Computed values

formula  system  method  remark  result
free-standing (011) slab of monoclinic (P21/c) Hf0.5Zr0.5O2 with 8 cation layers  Hf and Zr occupying alternate planes, relaxed in-plane cell vectors, as-cleaved areas used, adsorbate-free  r2SCAN+rVV10  not checked against measurements  layer-averaged bond length for cation layer 1 (layer 1 outermost, both faces averaged) 2.069 Å; layer-averaged bond length for cation layer 2 (layer 1 outermost, both faces averaged) 2.127 Å; layer-averaged bond length for cation layer 3 (layer 1 outermost, both faces averaged) 2.133 Å; layer-averaged bond length for cation layer 4 (layer 1 outermost, both faces averaged) 2.136 Å
free-standing (111) slab of monoclinic (P21/c) ZrO2 with 2 cation layers  nothing adsorbed on either face  r2SCAN+rVV10  not checked against measurements  layer-averaged bond length for cation layer 1 (layer 1 outermost, both faces averaged) 2.113 Å
isolated slab with 2 metal-atom layers built from bulk ferroelectric Pca21 HfO2 in the (001) orientation  c as the polar axis, unpassivated, surface polarity assigned as cleaved  r2SCAN+rVV10  not checked against measurements; the film left that phase as it relaxed, and what it became depends on the search  layer-averaged bond length for cation layer 1 (layer 1 at the positive polar face) 2.023 Å; layer-averaged bond length for cation layer 2 (layer 1 at the positive polar face) 2.023 Å